Simulation summary

low-density amorphous structure of InGaZnO4 at 5.24 grams per cubic centimetre, O atom (bonded to 2 In and 2 Zn; 3.93 Å from the defect) at interstitial H (charge -1; as a hydroxyl; nearest metals In at 2.6 Å, Zn at 2.6 Å, Ga at 3.0 Å, Ga at 3.0 Å and Ga at 3.1 Å) / r2SCAN meta-GGA (remark: such values missed their lab check; a learned potential made the glass; metals trap two of the electrons, and in HSE06 such forms are almost never as stable as charge +1) / ¹⁷O QCC (C_Q) -1.51 MHz / electric field gradient asymmetry parameter 0.53
a 3-atom Mo cluster on α-cristobalite SiO2(101) with 4.9 NH2 per nm², lowest form found, unreacted with the surface / DFT (PBEsol) (remark: the same calculation in r2SCAN+rVV10 missed its lab check; may include a change of the surface itself; rests on an intact structure that is metastable against reacting with the surface; the program warned about an electronic state; the surface is metastable, as it has a lower form) / binding energy per atom relative to isolated adatoms (positive = bound) 2.82 eV / E_detach (one atom to an isolated adatom) 3.28 eV / formation energy per atom with respect to bulk metal 3.89 eV / mean adsorption energy per atom relative to free atoms (positive = exothermic) 3.23 eV